First-principles data

Q: What does rev-vdW-DF2//r2SCAN+rVV10 give for the etch step COF2(g) → COF (on 1 Si) + F (on 1 Si) (COF2 breaking its C-F bond) on bare Si(111)-(2×2) with adatoms and rest atoms (1.54 nm² cell) (remark: not checked against measurements)?
A: The E_ads before reaction (negative = bound) is -0.23 eV and the ΔE_rxn (separated reactants → product) is -3.17 eV.

Q: What does r2SCAN+rVV10 give for the reaction O-WCl4* + BH3 → O-WHCl3* + BH2Cl (ligand swap with a co-reactant; following O-H* + WCl5 → O-WCl4* + HCl; the grafted W is bonded to one O and one OH of the surface) on alpha-cristobalite SiO2 (101) surface, single silanol coverage 4.9 /nm² (1.63 nm² cell) (remark: not checked against measurements)?
A: The E_ads before reaction (negative = bound) is -0.98 eV, the energy of reaction between isolated reactants and isolated products is 0.15 eV, the ΔE_rxn from the separated reactants to the separated products, at the most favourable site found is 0.07 eV, the E_rxn with the gaseous product still adsorbed, relative to the separated reactants is -0.67 eV and the ΔE_des of the gaseous product is 0.82 eV.

Q: What does HSE06-D3(BJ)//r2SCAN+rVV10 with a ωB97M-V cluster correction give for the reaction N-H* + Ga(NMe2)3 → N-Ga(NMe2)2* + HNMe2 (first ligand exchange) on β-Si3N4(0001) slab with 6.0 NH2 and 6.0 NH surface sites per nm² (1.50 nm² cell) (remark: not checked against measurements)?
A: The adsorption energy E_ads of the reactant (negative = exothermic) is -1.24 eV, the E(separated products) − E(separated reactants) is -0.50 eV, the net energy change for adsorption plus surface reaction, starting from separated reactants and excluding product desorption is -1.70 eV and the energy required to desorb the gaseous product is 1.20 eV.

Task: estimate the r2SCAN+rVV10 result for the etch step (*Ge)Si(OH)3 + H2O(g) → *GeH + Si(OH)4(g) (H2O breaking the last Si-Ge back bond) on Ge(111), with one H on each top Ge atom (1.25 nm² cell) (remark: not checked against measurements).
Answer: adsorption energy E_ads before reaction (negative = exothermic) -0.52 eV, E(separated products) − E(separated reactants) -0.72 eV, energy of reaction from infinitely separated reactants to surface-bound products prior to desorption -0.92 eV and E_des of the gaseous product 0.20 eV

Q: What does ωB97M-V//r2SCAN+rVV10 give for the ligand transfer F* + SnCl4 → Cl* + SnFCl3, which hands Cl to a top Al atom (originally bonded to 3 O and 3 F) on fluorinated α-Al2O3(0001) with 15.3 F/nm² (1.37 nm² cell) (remark: not checked against measurements)?
A: The E_ads before reaction (negative = bound) is -0.39 eV and the reaction energy ΔE = E(separated products) − E(separated reactants), lowest-energy surface structure found is 1.42 eV.